formula & symmetry & system & measured & method & remark & static dielectric constant \\
\hline
ordered Sn₀.₅GeSi₁.₅N₄ & No. 6 & ε_[001] = -1%, uniaxial & - & DFT-PBE & - & 10 \\
ordered Sc₀.₅Al₀.₅N & No. 156 & 20 GPa & - & DFT-PBE & - & 43 \\
AlGaInP₃ & No. 156 & - & - & DFT-PBEsol & doubtful & 12 \\
Si2N2O & Cmc21 & -1% uniaxial strain along [001] & unstrained Si2N2O (Cmc21): static permittivity 4.8 (ceramic, at 10 GHz) & DFT-PBEsol & - & 6 \\
ordered Cd₀.₅Zn₀.₅Ga₂O₄ & No. 216 & - & - & DFT-PBEsol & - & 12 \\
SrCeO3 & P3m1 & -3% biaxial strain in the (0001) plane & - & DFT-PBE & - & 23 \\
ordered Ga₀.₅In₀.₅N & No. 166 & - & - & DFT-PBEsol & doubtful & 49 \\
rubidium fluoride & No. 216 & - & RbF (NaCl structure, Fm-3m): static permittivity 6.5 (300 K, 500 Hz to 20 MHz) & DFT-PBEsol & - & 4 \\
WS2 & P63/mmc & +2% biaxial strain in the (0001) plane, other dimensions held & - & PBE+D3(BJ) & - & 12 \\
wurtzite gallium phosphide & - & ε_[112̄0] = -1.2%, uniaxial & unstrained GaP (phase not stated): static permittivity 10.86 (75.7 K, low-frequency capacitance) & DFT-PBE & doubtful & 12 \\
ordered GeS₀.₅Se₁.₅ & No. 5 & ε_[001] = +0.8%, uniaxial & - & DFT-PBE & - & 10 \\
portlandite (CaH₂O₂) & - & +4.5% equibiaxial strain in (0001) & - & PBE+D3(BJ) & - & 10 \\